First-principles data

We ran hybrid DFT (HSE06) on B on the Zn site in cubic ZnTe (q = +1) and found that its nearest-neighbor B–Te distance (4 Te atoms) is 2.34 Å and its spring constant along the B–Te axis for each of the 4 nearest Te atoms is 3.9 eV/Å².